Formula  Space group  Functional  ΔHf [eV/atom]
triclinic Hg3GeO4  No. 1  PBEsol  -0.8
orthorhombic In7N3P3As  No. 44  r²SCAN  -0.1